DFT results

## formation of [SbF6]⁻ from [SbF5(H2O)] and F⁻ in water with release of H2O
PBE0-D3(BJ)/SMD//B3LYP-D4 with no outer waters results
remark: the same calculation in ωB97M-V/SMD missed its lab check; the method's mean absolute error on like measurements is 8.8 log units
log K for binding at 25 °C: 28.0

## dried amorphous SiO2 surface with strained, exposed Si and a free OH density of 1.4 nm⁻², surface O atom (bonded to H and Si; 0.8 Å below the adsorbate-free surface's top heavy atom) beside reacted acetylacetone (enol) (split into C5H7O2 (on Si) and H (on O)), coverage 0.69 per nm²
HSE06 ΔSCF on r2SCAN+rVV10 geometries results
remark: its lab check passed, but had no case like this; one small patch, and a learned potential made the glass; the surface is metastable, as it has a lower form; other products may be lower
O 1s XPS peak position on a binding-energy scale zeroed at the adsorbate-free surface's vacuum level and calibrated with one measured line: 538.36 eV
ΔE_B(O 1s) relative to the substrate line: 0.20 eV

## the reaction Al(CH3)F* → Al(CH3)* + F* on Mo(110)
harmonic transition-state theory on r2SCAN+rVV10//rev-vdW-DF2 results
remark: the same calculation in rev-vdW-DF2 missed its lab check on barriers
log10(k_1/s⁻¹), forward step, T = 200 °C: 8.1
log10(k_1/s⁻¹), forward step, T = 300 °C: 8.9
log10(k_1/s⁻¹), forward step, T = 400 °C: 9.5
log10 of the site-normalized backward rate constant in s⁻¹ at unit coverages, 300 °C: 9.5

## amorphous In-Ga-Zn-O (In:Ga:Zn = 1:3:2), O atom (neighbours Ga at 1.85 Å (which has 4 O), Ga at 1.94 Å (4 O), Ga at 1.98 Å (4 O); 2.43 Å from the defect) at an O vacancy (charge +2; the missing O was bonded to 2 In and 1 Ga; nearest metals Ga at 2.0 Å, Ga at 2.4 Å, In at 2.4 Å, In at 3.0 Å and Ga at 3.0 Å), 1 eV broadening, energy scale calibrated to ZnO's measured peak
r2SCAN with half a core hole results
remark: not checked against measurements; a learned potential made the glass; includes a lasting rearrangement of the glass
cross section at the 1st of 2 maxima in the O K-edge NEXAFS spectrum: 1.39 Mb
X-ray absorption cross-section σ at the 2nd of 2 O K-edge peaks: 0.40 Mb

## amorphous HfO2 (6.7 OH/nm²) after the reaction Ru(dmbd)(CO)3 → Ru(dmbd)(CO)2* + CO, reaction Ru(dmbd)(CO)2* + H2 → RuH(CO)2(dmbd·H)* (and then RuC8H12O2 leaves to the gas), 1.19 nm² cell
r2SCAN+rVV10 results
remark: not checked against measurements; one patch of a glass that a learned potential made; the precursor's own reaction is doubtful
adsorbed-product state energy with respect to the isolated reactants (with annealing of the surface): -0.49 eV
reaction energy from the separated reactants to the separated products, with the surface annealed: 0.46 eV
gaseous product desorption energy: 0.95 eV

## 4H-SiC in P63mc, interstitial Si, 4H polytype, charge +3, spin 1/2, about C3v symmetry, nucleus: C with 4 Si at 1.87 to 1.90 Å, 4.7 Å from the atom with the most spin, mean of 3 alike
r2SCAN on HSE06 geometries results
remark: this charge is never the stable one; in a test radical the isotropic part was over 25% off the all-electron value
carbon-13 contact hyperfine coupling: 6.81 MHz
¹³C anisotropic hyperfine parameter b (A∥ = a + 2b): 0.82 MHz

## scission of surface-bound Ru(CH3)(CO) into surface-bound Ru(CO) and CH3 on Ru(0001)
RPBE//rev-vdW-DF2 results
remark: this method puts whole depositions too far uphill
ΔE_r (each adsorbed species calculated separately): 0.26 eV

## perovskite SrZrO3 with 6 Ba for Sr in 8 formula units, one quasi-random cell, stress-free, space group P21/m, pseudocubic axes a ≤ b ≤ c
DFT-LDA results
remark: not checked against measurements
lattice parameter a: 4.111 Å
lattice parameter b: 4.115 Å
c-axis lattice constant: 4.150 Å
volume per f.u.: 70.19 Å3
mean bridging-anion bond angle between neighbouring octahedra: 165.6 deg
max. cell-angle deviation from 90°: 0.2 deg

## isolated neutral C–Mg diatomic system, lowest electronic state found, spin-unrestricted
scalar-relativistic r2SCAN results
spin-squared expectation value ⟨S²⟩ at 0.3 Å: 2.01
spin-squared expectation value ⟨S²⟩ at 0.35 Å: 2.01
spin-squared expectation value ⟨S²⟩ at 0.4 Å: 2.03
spin-squared expectation value ⟨S²⟩ at 0.45 Å: 2.02
spin-squared expectation value ⟨S²⟩ at 0.5 Å: 2.01
spin-squared expectation value ⟨S²⟩ at 0.6 Å: 2.01

## ligand-loss step Al(CH3CH(CH2)CH3)3Cl(ad) → Al(CH3CH(CH2)CH3)2Cl(ad) + CH3CH(CH2)CH3(ad) on the Al-terminated Al3Ta(110) slab
harmonic transition-state theory on rev-vdW-DF2 results
remark: this method missed its lab check on barriers; an earlier saddle may be higher; only an estimate, as no saddle converged; further bonds break past the saddle
log10(k_1/s⁻¹), forward step, T = 200 °C: 8.0
log10(k_1/s⁻¹), forward step, T = 300 °C: 8.9
log10(k_1/s⁻¹), forward step, T = 400 °C: 9.5

## formation of the CoCl(C2H4)⁺/Cl⁻ ion pair in electron collisions with free CoCl2(C2H4) molecules
CCSD(T)//ωB97X-D3(BJ) results
remark: not checked against measurements
thermochemical threshold at 0 K: 7.72 eV

## Ru monomer on W(110) with a quarter of the first-layer atoms replaced by Mg
r2SCAN+rVV10 results
remark: the added element's arrangement is assumed
d_min(adatom–W) at the saddle point of the lowest-energy hopping path: 2.21 Å
adatom height at the transition state of the easiest hop, relative to the clean surface's outermost atom: 1.24 Å
QTAIM (Bader) charge at the saddle point of the lowest-barrier hop: -0.76 e
unsigned Hirshfeld spin moment of the adatom in the transition state for the easiest hop: 0.67 μB